## CaMgAu2 [R-3m], (11-20) surface, 7.0 Å film
r²SCAN+SOC results
remark: doubtful: it includes the strain energy of another functional's geometry
E_surf: 0.9 J m⁻²

## CsNaPo [P4/nmm], (100) surface, 5.4 Å film
DFT-LDA results
E_surf: 0.3 J m⁻²

## AgBi3O4Br2 [Amm2], (110) surface, 5.9 Å film
HSE12 results
remark: doubtful: it includes the strain energy of another functional's geometry
E_surf: 0.5 J m⁻²

## Sc3Zr [P4/mmm], (110) surface, 9.0 Å film
r2SCAN meta-GGA results
E_surf: 1.3 J m⁻²

## YSeF (yttrium selenide fluoride) [P4/nmm], (100) slab, thickness t = 11.5 Å
HSEsol results
remark: doubtful: it includes the strain energy of another functional's geometry
E_surf: 0.8 J m⁻²

## Nb₅WMn₄(110) [P4/mmm], thickness t = 8.7 Å
r2SCAN meta-GGA results
remark: doubtful
E_surf: 2.3 J m⁻²

## Nb2Ni3Si [P63/mmc], (10-10) surface, 12.5 Å film
DFT-LDA results
remark: doubtful: it includes the strain energy of another functional's geometry
E_surf: 2.8 J m⁻²

## Ru₂NiGeSi₂(110) [P4/mmm], thickness t = 6.3 Å
MACE-MPA-0 (machine-learned potential) results
E_surf: 1.1 J m⁻²

## UCrO₄(001) [P2₁/c], thickness t = 8.0 Å
r2SCAN meta-GGA results
remark: doubtful: it includes the strain energy of another functional's geometry
E_surf: 1.2 J m⁻²

## Hf₃NiGe₂(100) [Pnma], thickness t = 10.6 Å
DFT (PBEsol) results
E_surf: 2.0 J m⁻²

## Y₅Pd₄In(101) [P4/mmm], thickness t = 3.4 Å
PET-OMAD-S (machine-learned potential) results
remark: doubtful: this method may have relaxed the cell to another structure than the given one
E_surf: 1.3 J m⁻²

## LiAuS₂(100) [C2/m], thickness t = 13.4 Å
r2SCAN meta-GGA results
E_surf: 0.2 J m⁻²

## MgNi₃(0001) [P6₃/mmc], thickness t = 4.1 Å
SevenNet-l3i5 (machine-learned potential) results
E_surf: 1.5 J m⁻²

## NaCl-type scandium monoarsenide(001), thickness t = 10.8 Å
HSE06 hybrid DFT results
remark: doubtful: it includes the strain energy of another functional's geometry
E_surf: 0.7 J m⁻²

## V₂AuS₄(100) [Imm2], thickness t = 7.8 Å
HSE06 hybrid DFT results
remark: doubtful: it includes the strain energy of another functional's geometry
E_surf: 0.9 J m⁻²

## Cs₂KInCl₆(110) [Fm-3m], thickness t = 15.4 Å
optB86b-vdW results
remark: doubtful: it includes the strain energy of another functional's geometry
E_surf: 0.3 J m⁻²

## In2MnZr2S6 [C2/m], (010) surface, 10.9 Å film
AM05 results
remark: not the ground state; doubtful: it includes the strain energy of another functional's geometry
E_surf: 0.8 J m⁻²

## Ti5MnIr6 [P2/m], (001) surface, 19.8 Å film
DFT (PBEsol) results
remark: not the ground state
E_surf: 2.2 J m⁻²

## Mg₄AlSn(101) [P4/mmm], thickness t = 3.9 Å
MS-B86bl results
remark: doubtful: it includes the strain energy of another functional's geometry
E_surf: 0.6 J m⁻²

## Sc₃Pt₂In(101) [P4/mmm], thickness t = 9.4 Å
PET-OMat-S (machine-learned potential) results
E_surf: 1.3 J m⁻²

## MnSe2O5 [C2/c], (001) surface, 5.1 Å film
r²SCAN+rVV10 results
remark: doubtful: it includes the strain energy of another functional's geometry
E_surf: 0.4 J m⁻²

## Y₅N(11-20) [R-3m], thickness t = 5.2 Å
PET-OMAD-S (machine-learned potential) results
E_surf: 1.1 J m⁻²

## Zr2AuZn [P4/mmm], (110) surface, 8.7 Å film
HSE06 hybrid DFT results
remark: doubtful: it includes the strain energy of another functional's geometry
E_surf: 1.6 J m⁻²

## Cd2Zn3Se2Te3 [Cm], (010) surface, 8.6 Å film
r2SCAN meta-GGA results
E_surf: 0.3 J m⁻²

## Hf₃Si(111) [Pm-3m], thickness t = 12.2 Å
r2SCAN meta-GGA results
E_surf: 1.7 J m⁻²

## Sc₆NiZn₅(010) [Cmmm], thickness t = 13.9 Å
PET-OMat-S (machine-learned potential) results
E_surf: 1.2 J m⁻²

## α-OsP4 [P21/c], (010) surface, 18.7 Å film
DFT (PBEsol) results
E_surf: 1.7 J m⁻²

## NaCuC₂(110) [P4/mmm], thickness t = 13.1 Å
DFT (PBEsol) results
E_surf: 0.2 J m⁻²

## YF₃ (yttrium trifluoride) [P-3c1], (0001) slab, thickness t = 10.4 Å
AM05 results
remark: doubtful: it includes the strain energy of another functional's geometry
E_surf: 0.5 J m⁻²

## NiCu₂(0001) [P-3m1], thickness t = 18.4 Å
EAM (force field) results
E_surf: 2.1 J m⁻²

## TaPt2 [Cmcm], (001) surface, 4.7 Å film
DFT (PBEsol) results
E_surf: 2.0 J m⁻²

## ZrPbO₄(110) [I4₁/a], thickness t = 3.7 Å
r2SCAN meta-GGA results
E_surf: 1.0 J m⁻²